Relaxed structures from a DFT study of perovskite LaLuO3; (111) film at +2% biaxial strain

They can include metastable forms, forms that only their symmetry keeps from distorting, and reference structures, such as a clean host or a free molecule. Many lattices were held, and may come from another functional. Learned potentials proposed many of the starting structures, and made any amorphous part.

A crystal, started in the perovskite structure (LaLuO3), relaxed in PBEsol while clamped as a (111) film:
{"group": "P2_1/c", "cell": {"a": 5.754, "b": 5.969, "c": 10.029, "beta": 123.13}, "sites": [["La", "4e", 0.2703, 0.5492, 0.253], ["Lu", "2a", 0, 0, 0], ["Lu", "2d", 0.5, 0, 0.5], ["O", "4e", 0.1321, 0.5498, 0.7517], ["O", "4e", 0.2654, 0.2014, 0.5675], ["O", "4e", 0.3655, 0.6979, 0.5635]]}

A crystal, started in the perovskite structure (LaLuO3), relaxed in r2SCAN+rVV10 while clamped as a (111) film:
{"group": "P2_1/c", "cell": {"a": 5.777, "b": 5.986, "c": 10.055, "beta": 123.16}, "sites": [["La", "4e", 0.2682, 0.5481, 0.2527], ["Lu", "2a", 0, 0, 0], ["Lu", "2d", 0.5, 0, 0.5], ["O", "4e", 0.1352, 0.5474, 0.7516], ["O", "4e", 0.2612, 0.2002, 0.5647], ["O", "4e", 0.3644, 0.697, 0.5614]]}

A crystal, started in the perovskite structure (LaLuO3), relaxed in LDA while clamped as a (111) film:
{"group": "P2_1/c", "cell": {"a": 5.715, "b": 5.921, "c": 9.934, "beta": 123.14}, "sites": [["La", "4e", 0.2702, 0.5501, 0.2532], ["Lu", "2a", 0, 0, 0], ["Lu", "2d", 0.5, 0, 0.5], ["O", "4e", 0.1333, 0.5489, 0.7519], ["O", "4e", 0.2652, 0.2018, 0.5671], ["O", "4e", 0.3648, 0.6979, 0.5631]]}
